compound	space group	case	measured	method	remark	result
ZnCd2MgO4	#156	-1.5% biaxial strain in the (0001) plane	-	PBEsol	doubtful: the gap is so narrow that the bands may be crossed or inverted	theoretical band-gap energy 0.0 eV
BiTlI4	#65	-	-	revPBE	-	directionally averaged hole effective mass (harmonic mean) 0.423 m₀
MoWSn2S8	#25	-	-	LDA	doubtful: it includes the strain energy of another functional's geometry	enthalpy of formation -0.5 eV/atom
HgGe4S5	#139	-	-	PBEsol	-	density of electronic states g(E) within roughly 0.2 eV on either side of the Fermi level 0.160 states/eV per atom
Sn3CdO4	#99	-	-	r2SCAN+rVV10	-	theoretical band-gap energy 0.5 eV
W2Mn3Si	P63/mmc	-	-	PBE	-	magnetic moment per atom 0.7 μB/atom
NiAs-type PtSb	#194	+2% biaxial strain in the (11-20) plane	-	PBE	without LO-TO splitting	ω_max(Γ) 156 cm-1
SnGe3	#156	+0.8% biaxial strain in the (0001) plane	-	PBEsol	-	density of electronic states g(E) within roughly 0.2 eV on either side of the Fermi level 0.086 states/eV per atom; total energy per atom referenced to zero strain 1.288 meV per atom; average in-plane stress (σxx + σyy)/2 (tensile > 0) 1.088 GPa
Ni3Ag3Sn2	Pm	-1.6% uniaxial strain along [100]	-	PBEsol	-	volume 15 Å^3/atom
InScO3	#161	at 12 GPa	-	PBEsol	without LO-TO splitting	ω_max(Γ) 679 cm-1
FeCo	#166	-	Fe0.5Co0.5 (alloy): ordered moment 2.9 μB (for Fe, neutron diffraction)	r2SCAN	-	density of electronic states g(E) within roughly 0.4 eV on either side of the Fermi level 0.962 states/eV per atom; largest on-site spin moment 2.381 μB
Ru4AlTaTi2	#123	-	-	PET-OMat-S (machine-learned potential)	-	lowest zone-centre optic mode frequency (negative when imaginary) 130.2 cm-1
diamond cubic Si	Fd-3m	-	-	optB86b-vdW	-	relative total energy (I-43m phase taken as zero) -118.2 meV per atom
alpha-BiB3O6	C2	+2.25% biaxial strain in the (100) plane	-	PBE	doubtful	directionally averaged hole effective mass (harmonic mean) 1.603 m₀
SnHfPb2O6	#25	-	-	PBE	doubtful	directionally averaged hole effective mass (harmonic mean) 0.689 m₀
niobium(IV) selenide	-	sheet	-	r2SCAN	without LO-TO splitting	ω_max(Γ) 295 cm-1
CoMnCS	Pmn21	-	-	MACE-MPA-0 (machine-learned potential)	doubtful: it relaxed to a cell whose proportions differ from the given one's by over 8%	G_Hill 35.98 GPa; Young's modulus (Voigt–Reuss–Hill average) 97.45 GPa
rock-salt lanthanum monoarsenide	-	+0.5% uniaxial strain along [111]	-	revPBE+D3(BJ)	without LO-TO splitting	ω_max(Γ) 144 cm-1
h-boron nitride	-	-	band gap 6.4 eV (hexagonal, approximate)	PBE0@PBE	-	theoretical band-gap energy 5.5 eV
HgCl	I4/mmm	on the lattice of HgBr	-	rev-vdW-DF2	-	lowest zone-centre optic mode frequency (negative when imaginary) 36.35 cm-1
TiPbO2S	#99	-	-	PW91	-	volume 17 Å^3/atom
SnTa3S6	#193	-1% biaxial strain in the (11-20) plane	-	PBE	-	density of electronic states g(E) within roughly 0.4 eV on either side of the Fermi level 0.252 states/eV per atom
LiF2H	#166	+2% biaxial strain in the (0001) plane, other dimensions held	-	PBE	without LO-TO splitting	ω_max(Γ) 1592 cm-1
VGeSi	Fdd2	+1.5% uniaxial strain along [100], other dimensions held	-	PBEsol	-	density of electronic states g(E) within roughly 0.2 eV on either side of the Fermi level 0.665 states/eV per atom; total energy per atom referenced to zero strain 3.079 meV per atom; longitudinal stress in uniaxial tension (+) or compression (−) 4.753 GPa
LiSbSe2	#141	-0.75% biaxial strain in the (100) plane	-	PET-OMat-S+D3(BJ) (machine-learned potential)	-	total energy per atom referenced to zero strain 1.051 meV per atom; average in-plane stress (σxx + σyy)/2 (tensile > 0) -1.041 GPa
Ta3ZrC4	#166	-	-	r2SCAN	-	enthalpy of formation -0.8 eV/atom
NiCo2Fe2	#160	-4.5% biaxial strain in the (0001) plane	-	PBE	-	a-axis lattice constant 2.396 Å; lattice parameter c 31.70 Å; density 9.110 g/cc; mean nearest-neighbour distance 2.396 Å; minimum distance from Fe to its nearest neighbors 2.396 Å; maximum first-shell bond length around iron 2.591 Å
copper gallium disulfide	#156	-	-	PET-MAD-S 1.6 (machine-learned potential)	-	lowest zone-centre optic mode frequency (negative when imaginary) 67.08 cm-1
InAuNiSn	P3m1	-	-	PBE	-	a-axis lattice constant 4.205 Å; lattice parameter c 5.292 Å; density 10.02 g/cc; mean nearest-neighbour distance 2.657 Å
CrMoW2C4	#25	-0.5% biaxial strain in the (001) plane	-	PBEsol	-	density of electronic states g(E) within roughly 0.2 eV on either side of the Fermi level 0.217 states/eV per atom; total energy per atom referenced to zero strain 1.359 meV per atom; average in-plane stress (σxx + σyy)/2 (tensile > 0) -4.282 GPa
SnGeInSb3Te8	#6	-	-	PBE	-	enthalpy of formation -0.1 eV/atom
AgLaO3	#185	-	-	MACE-MPA-0 (machine-learned potential)	doubtful; without LO-TO splitting	ω_max(Γ) 571 cm-1